Crystal & Case & Functional & Remark & Result \\
\hline
La-doped monoclinic ZrO2 (P21/c) with La on 6.25% of cation sites and charge-compensating vacancies on 1.56% of O sites & coherent with the (111) plane of the polar phase at -3% biaxial strain, in its own most stable orientation, one SQS supercell (Zr30La2O63) & DFT (LDA) & not checked against measurements & calculated Eg (counting any defect levels) 3.32 eV \\
Ca-doped monoclinic Hf0.5Zr0.5O2 (P21/c) with Ca on 6.25% of cation sites and charge-compensating vacancies on 3.12% of O sites & coherent with the (111) plane of the polar phase at +2% biaxial strain, in its own most stable orientation, one SQS supercell (Hf15Zr15Ca2O62) & DFT (PBEsol) & not checked against measurements & calculated Eg (counting any defect levels) 3.69 eV \\
polar orthorhombic (Pca21) HfO2 & (011) film at +1% biaxial strain & HSE06 on r²SCAN+rVV10 geometries & not checked against measurements & calculated Eg 6.12 eV \\
wurtzite GaN with Sc on 41.7% of the cation sites & (0001) film at -1% biaxial strain, one quasi-random Ga28Sc20N48 cell & HSE06 on r²SCAN+rVV10 geometries & this method missed its lab check & calculated Eg (counting any defect levels) 3.97 eV \\